First-principles data

Compound  Symmetry  Case  Method  Remark  Computed band gap [eV]
ScZrBi  -  (001) film, about 8 Å thick (on the ordered crystal's own axes), with Li for the outermost Sc  HSE12s  -  0.00
Sc3RuGa2Zn3  P-62m  -  HISS  -  0.00
CdZn3S3Se  Cm  (010) surface, 5.9 Å film  HSE06  -  3.39
HfPt2Se3Te3  Cm, No. 8  -  r2SCAN+D3(BJ)  doubtful: the gap is so narrow that the bands may be crossed or inverted  0.07
NbW2Cu2Al4  C2/m, No. 12  -  SG4  -  0.00
(110) SrLaCoH6 surface  F-43m, No. 216  7.7 Å film  PBEsol+SOC  -  0.00
(110) CoCu3Al4 surface  P4/mmm, No. 123  8.2 Å film  r²SCAN  -  0.00
(110) NiCu2Al3 surface  P4/mmm, No. 123  10.4 Å film  HSE03  -  0.00
LiCdInTe3  P1, No. 1  -  HSE06  -  1.77
Y2LuScS6  C2/m  -  SCAN  -  1.01
Sn3Cd2S5  C2/m  -  LC-ωPBE  -  4.55
GaPTe2Se2  P1, No. 1  -  evGW@r2SCAN  -  1.91
CuSO4  P21/m  sheet, 3 layers  HLE17  not the ground state  0.87
Al4P2AsSb  P3m1  (11-20) surface, 8.0 Å film  r²SCAN  -  1.59
V2Ni8AlGa  P-1  -  HSE06  -  0.00
(11-20) Sc4InAl surface  P-6m2, No. 187  7.4 Å film  HSE06  -  0.00